DFT results

In$_2$GaB$_2$N$_5$ (#160) by GGA-PBEsol → cell volume per atom 10.7 Å^3/atom
VAg5 (P2/m), at 3 GPa by r²SCAN → cell volume per atom 16.7 Å^3/atom
Mg$_4$SSe$_2$Te (#25), at 2 GPa by GGA-PBEsol → cell volume per atom 25.7 Å^3/atom
RuPt$_4$NiSi$_4$ (#38), +1% uniaxial strain along [100] by r2SCAN+SOC → cell volume per atom 14.3 Å^3/atom